| compound | space group | functional | remark | enthalpy of mixing ΔH_mix from the P-1 end members Ca4RuN4 and Sr4RuN4 [meV/atom] |
|---|---|---|---|---|
| Sr3Ca5Ru2N8 (strontium calcium ruthenium nitride) | P1, No. 1 | HSE06 hybrid DFT | doubtful: the cell and its end members may not have kept one structure | 14.17 |
| Sr3CaRuN4 (strontium calcium ruthenium nitride) | P1, No. 1 | r2SCAN meta-GGA | doubtful: the cell and its end members may not have kept one structure | 8.626 |